La5Mo2O12 [C2/m], (11-2) slab; r2SCAN meta-GGA; ionisation energy: 3.58 eV